DFT results

Formula  Symmetry  Method  Remark  Enthalpy of mixing ΔH$_{mix}$ from the C2/m end members Au$_{8}$Ga$_{2}$Sb and Ag$_{8}$Ga$_{2}$Sb [meV/atom]
Ag2Au6Ga2Sb  Cm  PBEsol+D3(BJ)  doubtful: it includes the strain energy of another functional's geometry  -53.39